SiH2 adsorbed on α-cristobalite SiO2(101) with 4.9 single silanols per nm², coverage 0.61 per nm², intact / r2SCAN+rVV10 (remark: at best metastable, as a reacted form is lower in r2SCAN+rVV10) / substrate deformation energy E_def,sub 0.43 eV / adsorbate contribution to the deformation energy 0.04 eV / adsorbate-surface interaction energy E_int at the adsorbed geometry -1.73 eV / non-local dispersion part of the adsorption energy -0.13 eV / ΔE_ZPE on adsorption 0.14 eV / largest harmonic wavenumber of the adsorbed species 2105 1/cm